Relaxed structures from a DFT study of the aqueous cleavage of the Ge-Si bond of Ge(SiH3)(OH)2-SiH3 (a cluster model of SiGe) by water; 4 further explicit waters

They can include metastable forms and fragments. Learned potentials proposed many of the starting structures.

The reactants' complex (1 Ge, 18 H, 7 O and 2 Si atoms, singlet), relaxed in B3LYP-D4 in a continuum of water:
28
pbc="F F F"
O -0.031 -1.437 -0.411
Ge -0.366 -0.664 1.215
O -0.127 1.135 0.969
Si 1.381 -1.536 2.614
Si -2.704 -0.848 1.738
O -1.996 -0.638 -2.149
O 2.528 1.567 0.437
O 2.177 -0.328 -1.501
O -1.323 1.885 -1.333
O 0.919 1.681 -3.044
H -0.752 -1.235 -1.06
H 0.831 1.355 0.842
H 2.67 -1.453 1.883
H 1.079 -2.952 2.942
H 1.453 -0.738 3.862
H -2.929 -0.39 3.132
H -3.477 0 0.798
H -3.122 -2.266 1.604
H -2.887 -0.891 -1.865
H -1.903 0.313 -1.896
H 2.559 0.856 -0.248
H 3.114 1.264 1.147
H 2.807 -0.991 -1.82
H 1.402 -0.829 -1.131
H -0.923 1.695 -0.443
H -1.903 2.651 -1.216
H 0.123 1.827 -2.49
H 1.403 0.967 -2.577

The products' complex (1 Ge, 18 H, 7 O and 2 Si atoms, singlet), relaxed in B3LYP-D4 in a continuum of water:
28
pbc="F F F"
O 0.086 -0.728 -2.528
Ge 0.637 -0.426 -0.841
O 0.906 -2.018 -0.031
Si 2.616 0.886 -0.528
Si -0.6 3.605 -0.599
O -2.988 -1.475 -0.369
O -1.283 -3.612 -0.306
O -0.502 0.788 2.426
O 1.059 -1.457 2.665
O -0.897 0.27 -0.209
H 0.799 -1.055 -3.099
H 0.132 -2.634 -0.144
H 2.536 2.082 -1.396
H 3.776 0.042 -0.899
H 2.68 1.268 0.901
H -0.425 5.071 -0.757
H -1.989 3.327 -0.162
H -0.332 2.943 -1.897
H -3.447 -1.325 -1.209
H -2.274 -0.788 -0.338
H -1.289 -4.072 -1.16
H -1.972 -2.904 -0.388
H 0.053 1.579 2.501
H 0.11 0.026 2.592
H 1.066 -1.727 1.714
H 1.989 -1.299 2.889
H -0.804 0.517 0.75
H 0.357 3.115 0.422

An intermediate (1 Ge, 18 H, 7 O and 2 Si atoms, singlet), relaxed in B3LYP-D4 in a continuum of water:
28
pbc="F F F"
O 1.134 0.316 -1.2
Ge 0.508 -1.131 -0.167
O 1.848 -0.614 1.242
Si 1.598 -3.215 -0.651
Si -1.29 -0.791 1.387
O 1.481 1.86 2.08
O -0.896 -1.394 -1.582
O -2.464 0.617 -2.109
O -0.557 2.169 -1.434
O -0.648 3.056 0.976
H 1.915 0.691 -0.76
H 2.766 -0.738 0.955
H 3.057 -3.134 -0.375
H 1.022 -4.283 0.21
H 1.401 -3.609 -2.072
H -2.073 -2.052 1.493
H -2.207 0.275 0.909
H -0.811 -0.428 2.745
H 1.446 1.819 3.047
H 1.637 0.91 1.778
H -1.447 2.772 1.447
H -0.517 -1.674 -2.429
H -3.211 0.591 -1.491
H -1.91 -0.213 -1.906
H -1.41 1.644 -1.68
H 0.177 1.426 -1.362
H -0.66 2.538 -0.481
H 0.111 2.592 1.431

An intermediate (1 Ge, 18 H, 7 O and 2 Si atoms, singlet), relaxed in B3LYP-D4 in a continuum of water:
28
pbc="F F F"
O -2.629 0.855 0.88
Ge -1.459 0.452 -0.441
O -0.126 1.677 -0.297
Si -2.344 0.188 -2.654
Si 1.104 -2.271 -2.078
O 2.46 0.781 -0.513
O -0.725 -1.017 0.285
O 0.354 -0.671 2.575
O 2.709 0.178 2.096
O -1.297 1.183 3.266
H -3.256 1.553 0.629
H -0.291 2.482 -0.815
H -2.941 -1.164 -2.728
H -3.365 1.24 -2.87
H -1.211 0.337 -3.593
H 1.793 -3.628 -2.002
H 2.372 -1.437 -2.291
H 0.682 -2.334 -3.54
H 1.532 1.118 -0.485
H 2.41 -0.015 -1.076
H -0.906 2.071 3.301
H -0.154 -1.502 -0.423
H 1.317 -0.327 2.418
H -0.042 -0.873 1.646
H -1.842 1.17 2.44
H 3.378 -0.511 2.228
H 2.699 0.365 1.116
H -0.223 0.098 2.928
